First-principles data

formula & space group & system & method & remark & VBM depth below vacuum [eV] & experiment \\
\hline
AgVP$_2$O$_7$(0 0 1) surface & P2$_1$/c, No. 14 & top layer 2 O, then P$_2$O, 2 O and O, from the bulk band edges & r2SCAN+U & - & 8.87 & - \\
strontium zinc niobate(01$\bar{1}$1) surface & P$\bar{3}$m1, No. 164 & top layer SrO (out of Sr$_3$O$_3$), then ZnNb$_2$O$_6$, from the bulk band edges & r²SCAN & - & 4.71 & - \\
löllingite (iron diarsenide) & - & (1 0 1) facet, top layer As, then Fe, from the bulk band edges & HSE06 & - & 5.10 & - \\
AlTaO4 & C2/m & (40-1) surface, ending in 2 O over Ta, from the bulk band edges & HSE06 & - & 8.51 & - \\
VF4 & P21/c & (31-1) surface, ending in F (out of V2F2) over 2 F, F, V2F (out of V2F2) and F, from the bulk band edges & HSE06 & - & 10.45 & - \\
Sr4SnSe5 & I4 & (100) surface, ending in SrSe over SrSe, SrSe and SrSe, from the bulk band edges & r2SCAN+rVV10 & - & 4.04 & - \\
Cs2RbFe(CN)6 & P21/c & (001) surface, ending in N (out of CsN) over Cs (out of CsN) and C, from the bulk band edges & r²SCAN & - & 5.70 & - \\
antiferroelectric potassium cyanide(1 0 1) surface & - & top layer CN, then K, from the bulk band edges & HSE06 & - & 7.30 & - \\
InGa$_2$N$_3$(3 1 0) surface & Cmc2$_1$, No. 36 & top layer InGa$_2$N$_2$, then N, from the bulk band edges & HSE06 & - & 6.09 & - \\
Sr$_2$P$_6$O$_{17}$(0 0 1) surface & P2$_1$, No. 4 & top layer O, then PO$_3$ (out of PO$_4$), half a layer of P, O (out of PO$_4$) and Sr, from the bulk band edges & r²SCAN & - & 7.96 & - \\
Sr$_2$GaSbO$_6$(1 1 1) surface & Fm$\bar{3}$m, No. 225 & top layer half a layer of Ga, then SrO$_3$, from the bulk band edges & HSE06 & - & 5.78 & - \\
RbVF$_4$·2H$_2$O(1 0 $\bar{1}$) surface & C2/c, No. 15 & top layer H, then FHO, from the bulk band edges & r2SCAN+U & - & 4.61 & - \\
MnTiVSe2S2 & Cm & (201) surface, ending in half a plane of Mn over S, from the bulk band edges & HSE06 & - & 5.02 & - \\
Pd$_3$PtS$_4$(1 0 1) surface & P4$_2$/m, No. 84 & top layer Pd, then 2 S, from the bulk band edges & r²SCAN & - & 5.56 & - \\
wurtzite-stannite Ag$_2$HgSnS$_4$(0 1 0) surface & - & top layer Ag$_2$S$_2$, then S, from the bulk band edges & r2SCAN+rVV10 & - & 5.62 & - \\
BaLa2PdO5 & P4/mbm & (101) surface, ending in La over 2 O, from the bulk band edges & HSE06 & - & 4.62 & - \\
Sr$_4$PdO$_6$(11$\bar{2}$0) surface & R$\bar{3}$c, No. 167 & top layer 2 Sr, then 2 O, from the bulk band edges & HSE06 & - & 4.47 & - \\
Ba$_3$GeO$_5$(1 0 0) surface & P4/ncc, No. 130 & top layer Ba, then O, from the bulk band edges & r²SCAN & - & 3.34 & - \\
BiAsS$_3$(1 0 1) surface & Pnma, No. 62 & top layer S, then AsS and S, from the bulk band edges & r2SCAN+rVV10 & - & 6.09 & - \\
HgAs2 & P-3m1 & (0001) surface, ending in half a plane of Hg over As, from the bulk band edges & HSE06 & - & 4.73 & - \\
La3BiSe6 & Cmc21 & (010) surface, ending in 3 Se over Bi, from the bulk band edges & HSE06 & - & 6.44 & - \\
Zn$_2$PN$_3$(1 1 0) surface & Cmc2$_1$, No. 36 & top layer half a layer of Zn, then N, from the bulk band edges & r²SCAN & - & 5.92 & - \\
tetradymite-type Sb$_2$Te$_2$Se(01$\bar{1}$11) surface & R$\bar{3}$m, No. 166 & top layer Te, then Sb, from the bulk band edges & HSE06 & - & 4.62 & - \\
Ba$_2$ZnS$_3$(1 0 1) surface & Pnma, No. 62 & top layer half a layer of Zn, then 2 S, from the bulk band edges & r2SCAN+rVV10 & - & 5.42 & - \\
orthorhombic perovskite lanthanum yttriate(0 1 0) surface & - & top layer half a layer of LaO, then O, from the bulk band edges & HSE06 & - & 4.54 & - \\
cadmium germanium nitride(1 1 0) surface & I$\bar{4}$2d, No. 122 & top layer N, then CdGe, from the bulk band edges & HSE06 & - & 6.40 & - \\
NaAlH4 & I41/a & (101) surface, ending in H over H, Al and H, from the bulk band edges & r²SCAN & - & 7.78 & - \\
51R-SiC & R3m & (01-12) surface, ending in C (out of Si3C3) over SiC (out of Si5C5), Si2C2 (out of Si3C3), half a plane of Si2C2 and Si2C2, from the bulk band edges & HSE06 & - & 6.29 & SiC (phase not stated): ionisation energy = 6.5 eV (approximate value) \\
serrabrancaite (MnPO$_4$·H$_2$O) & - & (0 1 0) facet, top layer 2 O, then 2 H and P, from the bulk band edges & r2SCAN+U & - & 8.06 & - \\
AgCuIn$_2$S$_4$(1 0 2) surface & I$\bar{4}$, No. 82 & top layer S, then AgCuIn$_2$S$_3$, from the bulk band edges & HSE06 & - & 6.05 & - \\
BaDy$_2$NiO$_5$(0 1 0) surface & Immm, No. 71 & top layer 2 O, then BaDy$_2$NiO, from the bulk band edges & r2SCAN+U & 4f levels left out & 5.55 & - \\
Ni3Fe4(PO4)6 & P-1 & (001) surface, ending in half a plane of O over FeO, from the bulk band edges & HSE06 & - & 8.31 & - \\